[PBE] trigonal MnZnOTe(11-20) [P3m1], 3.9 Å slab: surface formation energy = -0.1 J m⁻²
[revPBE+D3(BJ)] rhombohedral ordered AlP0.5As0.5(11-20) [R3m], 4.0 Å slab (remark: doubtful: it includes the strain energy of another functional's geometry): surface formation energy = 1.0 J m⁻²
[PBEsol] trigonal BeZn3S3Se(11-20) [P3m1], 3.7 Å slab: calculated minimum direct band gap = 3.379 eV
[r2SCAN+D3(BJ)-ATM] HAlO2, sheet: in-plane ⟨Y_2D⟩ = 189.4 N/m
[PBEsol] Heusler Co2MnSi(110) [Fm-3m], 7.9 Å slab: mean nearest-neighbour distance = 2.350 Å, geometric slab thickness excluding atomic radii = 6.117 Å, separation of the closest pair of atoms = 2.290 Å
[r2SCAN+D3(BJ)] monoclinic BiSbBr6 [C2] (remark: doubtful: it includes the strain energy of another functional's geometry): ΔH_mix relative to BiBr3 (C2/m) and SbBr3 (C2/m) = 0.338 meV/atom
[PBEsol] tetragonal RhCuAl4 [I422]: DOS near E_F (about ±0.4 eV) = 0.423 states/eV per atom
[WC] 3R-MoSSe [R3m], sheet, 4 layers (remark: doubtful): work function Φ = 5.8 eV